First-principles data

r²SCAN+rVV10 predicts that AcSiS3 (space group P2_1/c, No. 14) has an average QTAIM atomic volume of Ac of 24.1 Å3, an average QTAIM atomic volume of Si of 8.2 Å3 and an average QTAIM atomic volume of S of 30.0 Å3.